Task: estimate the r2SCAN-D4//ωB97X-D3(BJ) result for the homogeneous gas-phase protolytic reaction between ZrCl4 and H2O2 producing Zr(OOH)Cl3 and HCl (remark: the same calculation in ωB97M-V missed its lab check on activation energies; the saddle lies below the separated products).
Answer: activation enthalpy at 298 K relative to the separated reactants on the singlet surface -18.1 kJ mol⁻¹

Task: estimate the ωB97M(2)//PBE0-D3(BJ) result for the gas-phase reaction Mo(NEt2)4 → MoH(NEt2)3 + EtN=CHMe (remark: not checked against measurements; the saddle lies below the separated products; the products need a change of spin).
Answer: one-step enthalpic barrier at 298 K 101.9 kJ mol⁻¹

Task: estimate the r2SCAN-D4//ωB97X-D3(BJ) result for vapor-phase BCl3 addition to MoO2F2 producing MoO(BCl2O)ClF2 (remark: not checked against measurements; a lower saddle may exist).
Answer: activation enthalpy at 298 K relative to the separated reactants on the singlet surface 8.9 kJ mol⁻¹

Q: What does r2SCAN-D4//ωB97X-D3(BJ) give for the gas-phase reaction HfCpCl3 + SiF(OSiH3)3 → HfCpCl2F + SiCl(OSiH3)3 (second reactant: a molecular model of a fluoride; surface modeled: silica) (remark: not checked against measurements; another of the model's groups binds in the highest saddle, which may lie too low)?
A: The activation enthalpy at 298 K relative to the separated reactants on the singlet surface is 56.4 kJ mol⁻¹.